Calculated properties

outward diffusion of H at the Ru(10-10) surface, 1.4 H atoms/nm², from its most stable site 2.15 to 4.3 Å deep to that up to 2.15 Å deep by BEEF-vdW on rescaled rev-vdW-DF2 geometries -> overall energy barrier without zero-point correction 0.68 eV